r2SCAN+rVV10 run on Sr2SnBi4 in #115 finished: centroid of the occupied Bi 6p PDOS (EF = 0) = -2.11 eV
r2SCAN+rVV10 run on Tl3PaPu2Te6 in C2/m finished: centroid of the occupied Te 5p PDOS (EF = 0) = -2.97 eV
r2SCAN+rVV10 run on Na2TlHgCl6 in #146 finished: centroid of the occupied Cl 3p PDOS (EF = 0) = -2.91 eV
r2SCAN+rVV10 run on Ba2Ga2As2P in #12 finished: centroid of the occupied As 4s PDOS (EF = 0) = -11.04 eV, number of 4p electrons per arsenic atom in filled states = 4.1, centroid of the occupied As 4p PDOS (EF = 0) = -3.18 eV, number of 3p electrons per phosphorus atom in filled states = 4.5, centroid of the occupied P 3p PDOS (EF = 0) = -2.74 eV
r2SCAN+rVV10 run on CsYbGaS3 in #63 finished: centroid of the occupied Ga 4s PDOS (EF = 0) = -9.32 eV, number of 4p electrons per gallium atom in filled states = 1.7, number of 3p electrons per sulfur atom in filled states = 4.7, centroid of the occupied S 3p PDOS (EF = 0) = -4.27 eV
r2SCAN run on ZrTi3C2Sb2 in #156 finished: centroid of the occupied Sb 5s PDOS (EF = 0) = -10.03 eV, number of 5p electrons per antimony atom in filled states = 3.5, centroid of the occupied Sb 5p PDOS (EF = 0) = -3.73 eV
r2SCAN+rVV10 run on La4SbAs2Se in #10 finished: centroid of the occupied Se 4p PDOS (EF = 0) = -3.94 eV
r2SCAN+rVV10 run on CaLa3Sb4 in #221 finished: centroid of the occupied Sb 5p PDOS (EF = 0) = -1.13 eV
r2SCAN+rVV10 run on In3Te in #139 finished: centroid of the occupied Te 5p PDOS (EF = 0) = -2.84 eV
r2SCAN+rVV10 run on Sn4AsTeSe2 in #10 finished: centroid of the occupied As 4p PDOS (EF = 0) = -2.79 eV, number of 5s electrons per tellurium atom in filled states = 1.7, centroid of the occupied Te 5s PDOS (EF = 0) = -11.69 eV, number of 5p electrons per tellurium atom in filled states = 4.3, centroid of the occupied Te 5p PDOS (EF = 0) = -3.33 eV, number of 4p electrons per selenium atom in filled states = 4.5
r2SCAN+rVV10 run on BaLa4S5 in C2/m finished: centroid of the occupied S 3p PDOS (EF = 0) = -4.46 eV
r2SCAN+rVV10 run on La2GeS in #166 finished: centroid of the occupied Ge 4p PDOS (EF = 0) = -0.85 eV, number of 3p electrons per sulfur atom in filled states = 4.7, centroid of the occupied S 3p PDOS (EF = 0) = -3.74 eV
r2SCAN+rVV10 run on Sn3SbTe2 in Immm finished: centroid of the occupied Sb 5p PDOS (EF = 0) = -2.89 eV, number of 5s electrons per tellurium atom in filled states = 1.8, centroid of the occupied Te 5s PDOS (EF = 0) = -11.46 eV, number of 5p electrons per tellurium atom in filled states = 4.3, centroid of the occupied Te 5p PDOS (EF = 0) = -3.01 eV
r2SCAN+rVV10 run on La4GeTeS2 in #10 finished: centroid of the occupied Ge 4p PDOS (EF = 0) = -1.38 eV, number of 5s electrons per tellurium atom in filled states = 1.5, centroid of the occupied Te 5s PDOS (EF = 0) = -11.95 eV, number of 5p electrons per tellurium atom in filled states = 4.3, centroid of the occupied Te 5p PDOS (EF = 0) = -3.67 eV, number of 3p electrons per sulfur atom in filled states = 4.6
r2SCAN run on RhInSb in #216 finished: centroid of the occupied Sb 5s PDOS (EF = 0) = -9.77 eV, number of 5p electrons per antimony atom in filled states = 3.1, centroid of the occupied Sb 5p PDOS (EF = 0) = -3.74 eV
r2SCAN run on Er2Ni12As7 in #174 finished: centroid of the occupied As 4p PDOS (EF = 0) = -5.09 eV
r2SCAN run on LaCoNiAs2 in #129 finished: centroid of the occupied Ni 3d PDOS (EF = 0) = -2.24 eV, number of 4s electrons per arsenic atom in filled states = 1.6, centroid of the occupied As 4s PDOS (EF = 0) = -11.64 eV, number of 4p electrons per arsenic atom in filled states = 3.7, centroid of the occupied As 4p PDOS (EF = 0) = -4.08 eV
r2SCAN+rVV10 run on YbCd2Sb2 in #164 finished: centroid of the occupied Sb 5s PDOS (EF = 0) = -10.21 eV, number of 5p electrons per antimony atom in filled states = 4.3, centroid of the occupied Sb 5p PDOS (EF = 0) = -3.20 eV
r2SCAN+rVV10 run on Sr2Pd3InSb4 in #115 finished: centroid of the occupied Sb 5s PDOS (EF = 0) = -9.77 eV, number of 5p electrons per antimony atom in filled states = 3.7, centroid of the occupied Sb 5p PDOS (EF = 0) = -3.46 eV
r2SCAN+U run on Pu7PBr12 in #148 finished: centroid of the occupied Br 4p PDOS (EF = 0) = -4.91 eV
r2SCAN+rVV10 run on Y2GeSe in #166 finished: centroid of the occupied Se 4p PDOS (EF = 0) = -4.06 eV
r2SCAN run on Ag2ZnAlS4 in #82 finished: centroid of the occupied S 3p PDOS (EF = 0) = -2.77 eV
r2SCAN run on Lu6Co30P19 in #174 finished: centroid of the occupied P 3p PDOS (EF = 0) = -5.50 eV
r2SCAN+rVV10 run on La8IrAs3Te4 in #166 finished: centroid of the occupied As 4s PDOS (EF = 0) = -10.42 eV, number of 4p electrons per arsenic atom in filled states = 3.8, centroid of the occupied As 4p PDOS (EF = 0) = -2.42 eV, number of 5s electrons per tellurium atom in filled states = 1.6, centroid of the occupied Te 5s PDOS (EF = 0) = -11.69 eV, number of 5p electrons per tellurium atom in filled states = 4.5
r2SCAN+U+rVV10 run on KCuPuCl6 in #2 finished: centroid of the occupied Pu 5f PDOS (EF = 0) = -1.82 eV, number of 3p electrons per chlorine atom in filled states = 5.4, centroid of the occupied Cl 3p PDOS (EF = 0) = -3.22 eV
r2SCAN+rVV10 run on Sn4Sb2TeSe in #42 finished: centroid of the occupied Sb 5p PDOS (EF = 0) = -3.00 eV, number of 5s electrons per tellurium atom in filled states = 1.8, centroid of the occupied Te 5s PDOS (EF = 0) = -11.79 eV, number of 5p electrons per tellurium atom in filled states = 4.2, centroid of the occupied Te 5p PDOS (EF = 0) = -3.37 eV, number of 4p electrons per selenium atom in filled states = 4.5
r2SCAN+rVV10 run on La4B2CI5 in #12 finished: centroid of the occupied I 5p PDOS (EF = 0) = -4.39 eV
r2SCAN+rVV10 run on La3Sb2As in Immm finished: centroid of the occupied Sb 5p PDOS (EF = 0) = -1.60 eV, number of 4s electrons per arsenic atom in filled states = 1.5, centroid of the occupied As 4s PDOS (EF = 0) = -9.74 eV, number of 4p electrons per arsenic atom in filled states = 3.9, centroid of the occupied As 4p PDOS (EF = 0) = -1.75 eV
r2SCAN run on RbCoNp2S4 in Cmcm finished: centroid of the occupied Np 5f PDOS (EF = 0) = -0.98 eV, number of 3p electrons per sulfur atom in filled states = 4.7, centroid of the occupied S 3p PDOS (EF = 0) = -4.05 eV
r2SCAN run on ScCoBC in #129 finished: centroid of the occupied C 2p PDOS (EF = 0) = -2.95 eV
r2SCAN+rVV10 run on ZnSnSb2 in P-4m2 finished: centroid of the occupied Sb 5s PDOS (EF = 0) = -9.52 eV, number of 5p electrons per antimony atom in filled states = 3.8, centroid of the occupied Sb 5p PDOS (EF = 0) = -2.77 eV
r2SCAN run on HfTiCAs in P-6m2 finished: centroid of the occupied As 4s PDOS (EF = 0) = -11.18 eV, number of 4p electrons per arsenic atom in filled states = 3.7, centroid of the occupied As 4p PDOS (EF = 0) = -3.21 eV